When the aqueous cleavage of the Sc-O bond of ScCl2(H2O)-OSc(OH)2(H2O) (a cluster model of Sc2O3) by HCl (3 further explicit waters, etchant at 1 mol/L, its parts already together, a path on which the metal first binds the new group) is calculated with LC-ωPBE-D3(BJ)/SMD//B3LYP-D4 (remark: this method missed its lab check; includes the metal's uptake of water; the metal may hold too few waters; forms with a further bridge, which can be much lower, were left out), the G(reactant complex) − G(separated reactants) at 25 °C is -116.1 kJ/mol, the Gibbs energy of activation Δ‡G for TS1 measured from the isolated reactants (formation of the Sc-Cl bond, 25 °C) is -100.8 kJ/mol, the Gibbs free energy of the intermediate (bond intact, new non-water ligand on the metal) relative to the separated reactants at 25 °C is -140.8 kJ/mol, the ΔG‡(TS2) with respect to the separated reactants for Sc–O bond scission at 25 °C is -82.3 kJ/mol and the G(product complex) − G(separated reactants) at 25 °C is -107.6 kJ/mol.